Calculated properties

r2SCAN+rVV10 gives the reaction O-H* + Si2Cl6 + NH3 → O-Si(SiCl3)Cl2* + NH3·HCl (first ligand exchange; SiCl3 = trichlorosilyl) on α-cristobalite SiO2(101) with a single-silanol surface concentration of 4.9 × 10¹⁴ cm⁻² (cell area 1.63 nm²) (remark: this method missed its lab check on barriers; the saddle covers only part of the step) a ΔE‡ relative to the adsorbed reactants of 0.37 eV and a barrier height measured from the separated reactants of -1.05 eV.
r2SCAN+rVV10 predicts that the reaction Si3H8(g) → Si2H5* + SiH3* (dissociative adsorption; Si2H5 goes to the Ge atom and SiH3 to the Sn atom) at neighbouring atoms of two dimers in one row (bare Ge and bare Sn) on hydrogen-passivated (2×1) reconstruction of the germanium (001) surface, outside the reaction site (2.56 nm² supercell) (remark: this method missed its lab check on barriers; a lower path may exist) has an activation energy with respect to the adsorbed reactant of 0.44 eV, an ETS − E(separated reactants) of -0.19 eV, an activation energy of the reverse reaction of 1.80 eV and an overall energy barrier (largest rise from any state to a later one) of 0.44 eV.
HSE06-D3(BJ)//r2SCAN+rVV10 gives the etch step Cl2(g) → Cl (on the site's neighbour Si) + Cl (on the site's own Si), with the surface's Si-Si parted (the first reaction of Cl2 near the Si-Si back bond of (*Si)(*SiH)2SiH) on Si(110), with one H on each top Si atom (1.25 nm² cell) (remark: r2SCAN+rVV10 missed its lab check on barriers; another bond may react more easily) a reaction barrier measured from the adsorbed initial state of 0.82 eV, an energy of the transition state with respect to the infinitely separated reactants of 0.60 eV, a reverse barrier height of 3.22 eV and an overall energy barrier (largest rise from any state to a later one) of 0.82 eV.
rev-vdW-DF2//r2SCAN+rVV10 gives the reaction N-H* + Sb(NMe2)3 → N-Sb(NMe2)2* + HNMe2 (first ligand exchange) on β-Si3N4(0001) with 6.0 NH2 and 6.0 NH per nm² (1.50 nm² cell) (remark: r2SCAN+rVV10 missed its lab check on barriers) an activation energy with respect to the adsorbed reactant of 0.79 eV, an ETS − E(separated reactants) of 0.25 eV and a reverse reaction barrier relative to the adsorbed product state of 0.31 eV.
RPBE//r2SCAN+rVV10 gives the reaction O-H* + SiH3(NiPr2) → O-SiH3* + HNiPr2 (first ligand exchange) on hydroxylated wurtzite ZnO(10-10) with 3.0 terminal OH, 3.0 bridging OH and 3.0 H2O per nm² (1.34 nm² supercell) (remark: r2SCAN+rVV10 missed its lab check on barriers; a higher saddle may lie on the way; a lower path may exist; the saddle covers only a later part of the step; the saddle may be that of another motion) an Ea,fwd, largest local-minimum-to-saddle rise of 0.48 eV and an ETS − E(separated reactants) of 0.86 eV.
r2SCAN on r2SCAN+rVV10 geometries predicts that the reaction Hf-O + H2 → Hf-H + H-O of one molecule with one Hf-O bond in vitreous Hf2Si2O5N2 (at the bond with the lowest TS energy found) (remark: barely checked against measurements; a learned potential made the glass; probably about 0.2 eV too low, to judge by coupled cluster on molecules; the search is unsure in glasses with a metal; the attacked bond doesn't fully break; a higher saddle may lie on the way) has a barrier height from the molecule's lowest-energy configuration adjacent to the bond of 0.93 eV.
PBE0-D3(BJ) on r2SCAN+rVV10 geometries gives the reaction Al-O + H2O → Al-OH + H-O of one molecule with one Al-O bond in amorphous LaAlO3 (at one 1.78 Å bond picked as typical, with the attacked Al bonded to 4 O, and the leaving O to 2 Al and 1 La at angles of 114° and 122° to the bond) (remark: barely checked against measurements; a learned potential made the glass; other bonds change too; probably about 0.2 eV too low, to judge by coupled cluster on molecules; the search is unsure in glasses with a metal; includes the molecule's move from another atom, where it may react more easily) a barrier height from the molecule's lowest-energy configuration adjacent to the bond of 1.58 eV.
r2SCAN+rVV10 predicts that the reaction GaCH3(g) + H* → GaH(CH3)* (insertion in a surface bond) at a surface N atom on H-covered AlN(000-1) (H on three top atoms in four, 1.00 nm² cell) (remark: not checked against measurements) has an activation energy with respect to the adsorbed reactant of 1.06 eV, an ETS − E(separated reactants) of -0.22 eV and an activation energy of the reverse reaction of 1.40 eV.
r2SCAN+rVV10 predicts that the reaction O-H* + SiH3Cl → O-SiH3* + HCl (first ligand exchange) on hydroxylated m-HfO2(-111) with 2.3 terminal and 2.3 bridging OH per nm² (cell area 1.31 nm²) (remark: this method missed its lab check on barriers; a higher saddle may lie on the way; a lower path may exist; other bonds change too) has a ΔE‡ relative to the adsorbed reactants of 1.50 eV, a barrier height measured from the separated reactants of 0.04 eV, an Ea,rev from an intermediate of 1.92 eV and a maximum rise in energy from any state to a later one on the full reaction and desorption profile of 1.71 eV.
rev-vdW-DF2//r2SCAN+rVV10 predicts that the etch step (*Ge)GeCl3 + HF(g) → *GeH + GeCl3F(g) (HF breaking the last Ge-Ge back bond) on H-covered Ge(111) with one adatom bound to each topmost Ge (cell area 1.25 nm²) (remark: r2SCAN+rVV10 missed its lab check on barriers) has a reaction barrier measured from the adsorbed initial state of 2.15 eV, an energy of the transition state with respect to the infinitely separated reactants of 1.90 eV and an activation energy of the reverse reaction starting from the adsorbed products of 1.52 eV.
RPBE//r2SCAN+rVV10 gives the etch step H(g) → H (on its neighbour Si), with the surface's Si-Si parted (the first reaction of H• near the Si-Si back bond of (*GeCl)(*Si)2SiCl) on Si0.5Ge0.5(100)-(2×1), with one Cl on each dimer atom (near the site: one Si atom starts bonded to Si at 2.36, Si at 2.36, Si at 2.39, Ge at 2.41 Å, 1.22 nm² cell) (remark: r2SCAN+rVV10 missed its lab check on barriers; another bond may react more easily; one random arrangement of the alloy; semilocal DFT tends to lower or remove radicals' barriers; the saddle may be that of another motion) a reaction barrier with respect to the adsorbed reactant of 0.11 eV, an ETS − E_separated reactants of 0.19 eV, an activation energy of the reverse reaction of 0.99 eV and an overall barrier (largest rise from any state to a later one) of 0.19 eV.
r2SCAN+rVV10 gives the reaction O-H* + GeMe4 → O-GeMe3* + CH4 (first ligand exchange) on α-Al2O3(0001) hydroxylated to 15.3 bridging OH/nm² (cell area 1.37 nm²) (remark: this method missed its lab check on barriers) a ΔE‡ relative to the adsorbed reactants of 2.49 eV, a barrier height measured from the separated reactants of 2.03 eV, a reverse barrier height measured from the adsorbed product state of 1.55 eV and a maximum rise in energy from any state to a later one on the full reaction and desorption profile of 2.49 eV.